Within HSE06 hybrid DFT, In2AlAs3 (C222) is found to have a theoretical energy gap of 1.2 eV. Within r2SCAN meta-GGA, Ti3Mo3Co7 (R3m) ((11-20) biaxial strain, ε = +1.5%) is found to have a theoretical energy gap of 0.0 eV. WSO6 (P4/mmm) was studied in MACE-MPA-0 (machine-learned potential) (remark: without LO-TO splitting), where its ω_max(Γ) equals 869 1/cm. Li2CaCoF7 (Ima2) was studied in PBE+U, where its cell parameter a equals 10.33 Å, its b-axis length equals 6.635 Å and its c lattice constant equals 7.799 Å.